Computed values

Crystal, Case, Theory, V/N [Å³/atom]
CrB-type ScSi, at a pressure of 5 GPa, PET-OMat-S (machine-learned potential), 17.4